{"formula": "reaction HCOOH* → HCO* + OH* on Rh(111) precovered with 1.9 (Cp) per nm²", "case": "surface cell area 1.57 nm²", "xc": "rev-vdW-DF2", "remark": "this method missed its lab check on clean surfaces' barriers; any barrier to entering the layer is left out", "transition-state energy referenced to the vapour-phase reactant [eV]": -0.35}
{"formula": "diffusion of the pair of substitutional P and a vacancy on Si sites along the (112)[1-10] symmetric tilt grain boundary in C11b WSi2", "xc": "DFT-r2SCAN", "remark": "not checked against measurements", "Em along [1-10] [eV]": 2.24, "Em along [11-1] [eV]": 2.67, "migration barrier along the easiest direction, referenced to bulk [eV]": 1.27, "migration barrier in the easiest direction minus the bulk's, plus the segregation energy [eV]": -0.62}
{"formula": "zinc-blende AlSb", "case": "B(Sb), q = -2", "xc": "r2SCAN + T-matrix", "remark": "not checked against measurements; the defect's scattering is probably a little low; a charged defect's resonance can depend on the cell's size", "frequency of the lowest phonon-scattering resonance, sharp or broad, determined from scattering phase shifts [THz]": 3.1}
{"formula": "monoclinic HfO2", "sg": "P2_1/c", "case": "Rh(Hf), charge 0, spin 1/2, about C1 symmetry, nucleus: O with 1 Rh at 1.96 Å and 2 Hf at 2.07 to 2.09 Å, 1.96 Å from the atom with the most spin", "xc": "DFT-HSE06", "smallest-magnitude principal value of the ¹⁷O hyperfine tensor [MHz]": 0.24, "¹⁷O HFC principal value Aii (second largest in magnitude) [MHz]": 6.13, "largest-magnitude principal value of the ¹⁷O hyperfine tensor [MHz]": -8.41, "core-polarisation term of the isotropic ¹⁷O HFCC [MHz]": -0.18}
{"formula": "[Bi(C2O4)(H2O)6]⁺(aq) ⇌ [Bi(C2O4)(OH)(H2O)3](aq) + 2 H2O + H⁺(aq)", "case": "ligand, in any protonation state: oxalate", "xc": "DLPNO-CCSD(T)/CBS//B3LYP-D4 plus ωB97M-V/SMD solvation with no outer waters and a literature proton hydration energy", "remark": "the same calculation in ωB97M-V/SMD missed its lab check; the method's mean absolute error on like measurements is 4.4 log units", "acidity constant pK_a at 25 °C": -1.6}
{"formula": "c-Si", "case": "Bi(Si)-Te(Si) associate, spin magnetic moments of 0 and 1 μB in charge states +3 and +2, respectively", "xc": "HISS", "remark": "one charge is never the lowest (negative U); the pair isn't bound at some charges; such barriers missed their lab check, and real ones can be far lower", "height of the crossing point above the initial-state minimum in the configuration coordinate diagram, hole capture at q = +2 [eV]": 0.00, "Marcus activation energy for hole capture by the defect in charge state +2 [eV]": 0.02}
{"formula": "hydroxylated α-cristobalite SiO2(101) (single silanols, 4.9 OH/nm²)", "case": "band of the antisymmetric C-H stretch of CH3 bonded to N (the lower in wavenumber of 2 such; one mode per cell) at the reacting site after the step O-HfCl3* + MeNH2 → O-HfCl2(NHMe)* + HCl (earlier: HfCl4 binds at O-H and loses Cl as HCl), cell area 1.6 nm²", "xc": "rev-vdW-DF2", "remark": "not checked against measurements; the product may have lower forms", "IR intensity per cell from the dynamic dipole normal to the surface [km/mol]": 1.3}
{"formula": "the gas-phase abstraction SiH(CH3)3 + Cl → SiH(CH2)(CH3)2 + HCl", "xc": "PBE0-D3(BJ)//ωB97X-D3(BJ)", "enthalpy of reaction at 298 K [kJ mol⁻¹]": -11.8}
{"formula": "interstitial H near the interface of SiO2 on Si(001) (model 2)", "case": "7.0 Å into the Si from interface 2, bonded to 2 Si at charge +1, bonded to 1 Si at charge -1, Fermi level at the VBM of Si, against H2 molecules", "xc": "HISS", "remark": "one site in one model; not checked against measurements", "formation energy of the defect with charge q = +1 [eV]": 0.66, "formation energy of the defect with charge q = 0 [eV]": 1.77}
{"formula": "Re(0001) with 1.0 Cl per nm² on its terrace", "case": "etch step *ReO3 + *Cl → ReO3Cl(g) (the Re is an adatom, and takes Cl from the terrace), 1.05 nm² cell", "xc": "rev-vdW-DF2//r2SCAN+rVV10", "remark": "not checked against measurements", "ΔEr for forming the separated products [eV]": 3.87, "E_rxn to the adsorbed product (lowest-energy configuration found) [eV]": 0.98, "energy to desorb the gaseous product from its lowest-energy adsorbed form found [eV]": 2.89}
{"formula": "interstitial hydrogen near the interface between amorphous Al2O3 and monolayer MoS2", "case": "0.4 Å on the monolayer MoS2 side of interface 2, bonded to 1 oxygen at charge +1 but to 1 aluminum at charge -1", "xc": "r2SCAN+rVV10", "remark": "one site in one model; one charge is only metastable; its depth differs with its charge; the same calculation in HSE06 missed its lab check", "CTL (+1/0) referenced to the VBM of single-layer MoS2 [eV]": 3.10}
{"formula": "single Ar atom inserted into amorphous Ti35Al15N50", "case": "in one cell, at the highest saddle of the easiest endless path, with nearby atoms Ti 2.20, Al 2.32, Ti 2.33, N 2.41 Å away", "xc": "DFT-r2SCAN", "remark": "a learned potential made the glass", "Ar Bader charge [e]": -0.15, "approximate partial atomic volume of argon [Å³]": 33.9, "change in the cell's magnetic moment on adding Ar [μ_B]": -0.58, "greatest distance moved by a host atom (one of the nitrogen atoms) [Å]": 1.96}